Computed values

Task: estimate the HSE06 ΔSCF on r2SCAN+rVV10 geometries result for a surface Zr atom (bonded to 6 O, and to N of the adsorbate; 1.3 Å below the adsorbate-free surface's top heavy atom) beside the adsorbed product of the step O-H* + O-Hf(NEtMe)3* → (O)2Hf(NEtMe)2* + HNEtMe (earlier: Hf(NEtMe)4 binds at O-H and loses NEtMe as HNEtMe) on hydroxylated monoclinic ZrO2(-111) surface (4.5 bridging OH/nm²) (adsorbate coverage of 0.75 per nm²) (remark: its lab check passed, but had no case like this; the product may have lower forms; less sure for a transition metal in a compound).
Answer: Zr 3d5/2 core-level shift with respect to the substrate line -0.11 eV